We ran r2SCAN on monoclinic Li5CuO4 (C2/m) and found that its volume is 9.4 Å³/atom. We ran r2SCAN+rVV10 on trigonal CrI2 (P312) and found that its energy of formation is -0.53 eV/atom. When CrI2 (phase not stated) is measured, the formation enthalpy is -37.5 kcal/mol, or -0.542 eV/atom (298 K). We ran r2SCANh on cubic RhPSe (P213) and found that its calculated band gap is 1.89 eV. We ran r2SCAN on orthorhombic MgBeH4 (Ama2) and found that its net moment is 0.00 μB/atom. When monoclinic CuBeInS3 (Cc) is calculated with an optimally tuned hybrid with spin-orbit coupling, the calculated band gap is 2.47 eV. We ran HSE06 on cubic Li3AsSe4 (P-43m) and found that its calculated least direct gap is 1.17 eV. We ran HSE06 on BaF2 (P-62m) and found that its net moment is 0.00 μB/atom. When Rb2RuBr4F2 (I4/mmm) is calculated with r2SCAN+rVV10, the calculated least direct gap is 0.95 eV. We ran PBE on orthorhombic ScCrZrO5 (Cmc21) and found that its energy of formation is -2.94 eV/atom. When rhombohedral TlFeCl6 (R-3) is calculated with r2SCAN+U+rVV10, the density is 4.22 g/cm³ and the energy above competing phases is 59 meV/atom. When monoclinic LiNiO2 (C2/m) is calculated with r2SCAN (remark: the magnetic order is undecided), the largest atomic moment is 0.82 μB, the magnetisation is 0.00 T and the lead of parallel spins over the best other order is -1 meV per magnetic atom. When monoclinic CsSnICl2 (Cm) is calculated with r2SCAN with spin-orbit coupling, the spin splitting at the valence edge in r2SCAN is 29 meV, the Rashba coefficient of the valence edge in r2SCAN is 0.95 eV Å, the share of the valence edge's spins on one axis in r2SCAN is 91 %, the spin splitting at the conduction edge in r2SCAN is 74 meV and the Rashba coefficient of the conduction edge in r2SCAN is 1.34 eV Å. We ran r2SCAN on cubic K2CaBeF6 (Fm-3m) and found that its energy of formation is -3.45 eV/atom. We ran r2SCAN on trigonal YScCu2Ge2 (P-3m1) and found that its net moment is 0.00 μB/atom. When tetragonal Li3ScBi2 (I-42d) is calculated with r2SCAN+rVV10, the energy of formation is -0.65 eV/atom. When hexagonal Ni4AlSi (P-6) is calculated with r2SCAN, the volume is 11.0 Å³/atom.